Simulation summary

Q: What does rev-vdW-DF2//r2SCAN+rVV10 give for the reaction N-H* + HfCl4 → N-HfCl3* + HCl at a full inhibitor layer of 1,2-ethanedithiol (bound by ethanedithiol + NH2* → C2H5S2* + NH3; 3.4 per nm²) on a-Si3N4 with 4.3 NH2/nm² and 4.3 NH/nm² (1.16 nm² cell) (remark: not checked against measurements; from a constrained structure, not a true saddle; its edge-sharing tetrahedra may be unusually reactive; one patch of a glass that a learned potential made; the reference layer relaxed to a lower form; the slab has a lower form)?
A: The TS energy relative to separated reactants is 0.87 eV, the ΔE‡ (from the adsorbed state) is 1.95 eV and the increase in TS energy caused by the inhibitor, relative to the uninhibited surface, each at its best site is 1.94 eV.